Simulation summary

We ran rev-vdW-DF2 on dissociation of adsorbed Al(C2H5)Br into adsorbed AlBr and C2H5 on the Al-terminated (110) surface of D0₂₃ ZrAl3 (remark: this method puts whole depositions too far uphill) and found that its ΔE of reaction with adsorbates at infinite separation is 0.40 eV. When a C atom (bonded to H and 2 C) of intact adsorbed acetylacetone (enol) on Al2O3(1-102) (α phase, hydroxylated, terminal OH: 4.1 nm⁻², bridging OH: 4.1 nm⁻²) (coverage 0.82 per nm²) is calculated with r²SCAN ΔSCF on r²SCAN+rVV10 geometries (remark: at best metastable, as a reacted form is lower), the C 1s binding energy (referenced to the vacuum level of the adsorbate-free surface, calibrated to one measured line) is 289.84 eV. We ran harmonic transition-state theory on rev-vdW-DF2 on Rh(CH2CHCH2)3* dissociation to Rh(CH2CHCH2)2(CH2CHCH)* + H* on H/Rh(211) with an initial coverage of 11.2 H atoms/nm² (1.78 nm² cell) (remark: this method missed its lab check on clean surfaces' barriers; any barrier to entering the layer is left out; only an estimate, as no saddle converged; may be too fast, as any rise to the separated fragments isn't counted) and found that its log10 of the reactive sticking coefficient at 300 °C, neglecting site blocking by the layer is 0.0. When an O atom (bonded to 2 Ga and 1 Zn at 1.83 to 1.94 Å) in amorphous Ga-Zn oxide (Ga:Zn = 1:1) (defect-free, quenched sample 4) is calculated with r²SCAN with semicore states (remark: such values missed their lab check; a learned potential made the glass), the NQCC C_Q for ¹⁷O is 4.96 MHz. When an O atom (bonded to 2 Ga and 1 Zn at 1.86 to 2.01 Å) in amorphous Ga-Zn oxide (Ga:Zn = 5:1) (defect-free, quenched sample 5) is calculated with LAK on r²SCAN geometries (remark: such values missed their lab check; a learned potential made the glass), the NQCC C_Q for ¹⁷O is 5.12 MHz. When K/Nb co-doped perovskite CaTiO3 (1 K_Ca + 1 Nb_Ti per 8 f.u.) (one quasi-random cell, stress-free, space group P1, pseudocubic axes a ≤ b ≤ c, single domain at 0 K and fixed strain) is calculated with DFT (PBEsol) (remark: the same calculation in r2SCAN+rVV10 missed its lab check; the perovskite cell's tilts and polarity may come from its cation order; the cell is polar, so this may be a frozen ferroelectric's response; r2SCAN+rVV10 overestimates undoped CaTiO3's permittivity), the avg. static dielectric constant κ is 171, the ε_s along a is 235, the static relative permittivity along the b axis is 187 and the static dielectric constant along c is 92.8. When PH3 on clean Re(0001) (coverage 0.95 per nm², intact) is calculated with vdW-DF2 (remark: at best metastable, as a reacted form is lower in r2SCAN+rVV10), the minimum P-Re distance between adsorbate P and surface Re is 2.49 Å. We ran PBEsol ΔSCF on r²SCAN+rVV10 geometries on an O atom (bonded to C, and to La of the surface; accepting an H bond from O) of intact adsorbed acetylacetone (enol) on hydroxylated hexagonal La2O3(0001) with a surface OH concentration of 10.0 × 10¹⁴ cm⁻² (coverage 0.83 per nm²) (remark: its lab check passed, but had no case like this; one of several forms of this termination; the surface is metastable, as it has a lower form; at best metastable, as a reacted form is lower; a bond of the surface opens; a little less sure, as it converged slowly) and found that its O 1s binding energy (referenced to the vacuum level of the adsorbate-free surface, calibrated to one measured line) is 534.56 eV. When a C atom (bonded to H, O and C) of intact adsorbed MeCHO on hydroxylated anatase TiO2(001), with 4.7 terminal OH per nm² (coverage 0.78 per nm²) is calculated with HSE06 ΔSCF on r²SCAN+rVV10 geometries (remark: not checked against measurements; the real surface's full reconstruction is left out; at best metastable, as a reacted form is lower; less sure, as electrons probably drifted into a level that the hole pulls down), the core-level C 1s binding-energy shift (relative to C bonded to H, O and C in gaseous MeCHO) is -0.43 eV. We ran transition-state theory on RPBE//r²SCAN+rVV10 on the reaction Br* + H* → HBr(g) (recombinative desorption) at facing atoms of two dimer rows (Ge-Br and Ge-H) on Ge(001)-(2×1) with all other surface sites capped by H (2.56 nm² cell) (remark: r2SCAN+rVV10 missed its lab check on barriers; a spin crossing wasn't calculated) and found that its log10 of the rate constant in s⁻¹ at 300 °C is -4.9, its log10 of the rate constant in s⁻¹ at 400 °C is -2.2 and its log10 of the rate constant in s⁻¹ at 500 °C is -0.2. We ran rev-vdW-DF2 on the band of the rock of CH3 bonded to C (mixed with the antisymmetric N-C stretch of CH bonded to two C and N; the highest in wavenumber of 5 such; 2 modes per cell) at the reacting site after the step SiH3(NiPr2) → SiH3* + NiPr2* on Ru(0001) (clean) (1.0 nm² cell) (remark: such values missed their lab check in r2SCAN+rVV10; the product may have lower forms) and found that its intensity-weighted centroid of the harmonic frequencies is 1138 cm^-1. We ran transition-state theory on r²SCAN+rVV10 on the reaction SiH2I2(g) → SiH2I* + I* (dissociative adsorption) at neighbouring atoms of two dimers in one row (bare Si and bare Si) on Si(001)-(2×1) with all other surface sites capped by H (2.36 nm² cell) (remark: this method missed its lab check on barriers; a barrierless path may exist) and found that its log₁₀ of the rate of crossing the barrier from the gas, per free site, in s⁻¹, at p = 1 Torr and T = 400 °C is 3.6, its log₁₀ of the rate of crossing the barrier from the gas, per free site, in s⁻¹, at p = 1 Torr and T = 600 °C is 2.9, its log₁₀ of the rate of crossing the barrier from the gas, per free site, in s⁻¹, at p = 1 Torr and T = 800 °C is 2.6 and its log₁₀ of the rate of crossing the barrier from the gas, per free site, in s⁻¹, at p = 1 Torr and T = 1000 °C is 2.4.